formula & symmetry & system & method & remark & result \\
\hline
cubic ZrZnNi4 & F-43m & under an applied pressure of 2.5 GPa & HSE12s & - & density of states within about 0.2 eV of the Fermi level 0.473 states/eV per atom \\
tetragonal La2ZnGa3Al4 & P-4m2 & - & r2SCAN & - & density of states within about 0.2 eV of the Fermi level 0.388 states/eV per atom \\
PtAu5 & Cmmm & -1.2% biaxial strain in the (100) plane & LDA & - & density of states within about 0.2 eV of the Fermi level 0.313 states/eV per atom \\
quaternary Heusler MnCoNiSn & - & (001) biaxial strain, ε = -0.5% & AM05 & - & density of states within about 0.2 eV of the Fermi level 0.866 states/eV per atom; mean Fermi velocity 3.269 10⁵ m/s; spin polarisation near the Fermi level -43.96 %; largest spin moment on one atom 3.319 μB; energy relative to the unstrained cell -0.046 meV/atom; mean in-plane stress, positive in tension 0.119 GPa \\
hexagonal TiSn & P6_3/mmc & with the lattice vectors of TiGe & HISS & - & density of states within about 0.2 eV of the Fermi level 0.266 states/eV per atom; mean Fermi velocity 4.882 10⁵ m/s \\
trigonal Ta2Ti4C3 & P3m1 & - & r2SCAN+SOC & - & density of states within about 0.2 eV of the Fermi level 0.867 states/eV per atom \\
Ti3Fe2Ga3 & P-62m & - & r2SCAN+rVV10 & - & density of states within about 0.2 eV of the Fermi level 0.719 states/eV per atom \\
cubic tetranickel nitride & Pm-3m & (001) biaxial strain, ε = -1.2% & r2SCAN & doubtful: the cells may be in different spin or electronic states, so their differences needn't come from the stated change & density of states within about 0.2 eV of the Fermi level 1.360 states/eV per atom; spin polarisation near the Fermi level -64.20 %; largest spin moment on one atom 0.781 μB; energy relative to the unstrained cell 4.081 meV/atom; mean in-plane stress, positive in tension -5.602 GPa \\
SrCaCuGa & R3m & - & PBEsol & - & density of states within about 0.2 eV of the Fermi level 0.805 states/eV per atom; mean Fermi velocity 3.521 10⁵ m/s; shear modulus (Hill average) 11.02 GPa; Young's modulus (Hill average) 28.66 GPa; elastic constant C11 59.98 GPa; elastic constant C12 21.16 GPa \\
NiSn & P63/mmc & on the lattice of IrSn & WC & - & density of states within about 0.2 eV of the Fermi level 0.693 states/eV per atom; largest spin moment on one atom 0.000 μB \\
trigonal Ta2WMo2C5 & P3m1 & - & optB88-vdW & - & density of states within about 0.2 eV of the Fermi level 0.428 states/eV per atom \\
Sr2AgMg & P4/mmm & on the lattice of Sr2AgZn & r2SCAN & - & density of states within about 0.2 eV of the Fermi level 0.889 states/eV per atom; Drude plasma energy (mean over directions) 5.065 eV; Drude plasma energy (in the basal plane) 5.064 eV; Drude plasma energy (along c) 5.066 eV; resistivity times mean free path, ρλ (mean over directions) 12.11 10⁻¹⁶ Ω m²; resistivity times mean free path, ρλ (in the basal plane) 11.96 10⁻¹⁶ Ω m² \\
cubic TiNbVW & F-43m & +1.5% (001) biaxial strain, out-of-plane dimension fixed & PBEsol & - & density of states within about 0.2 eV of the Fermi level 1.692 states/eV per atom; mean Fermi velocity 3.772 10⁵ m/s; energy relative to the unstrained cell 9.098 meV/atom; mean in-plane stress, positive in tension 6.001 GPa \\
Ti4AgAl3 & Pmmm & - & HSE06 & - & density of states within about 0.2 eV of the Fermi level 0.661 states/eV per atom \\
tetragonal Mo2SiP & P4mm & - & r2SCAN-L & - & density of states within about 0.2 eV of the Fermi level 0.373 states/eV per atom; mean Fermi velocity 4.930 10⁵ m/s \\
cubic RhPtAs & F-43m & - & vdW-DF3-opt1 & - & density of states within about 0.2 eV of the Fermi level 0.800 states/eV per atom; mean Fermi velocity 2.984 10⁵ m/s; elastic constant C11 186.1 GPa; elastic constant C12 200.0 GPa; elastic constant C44 49.09 GPa \\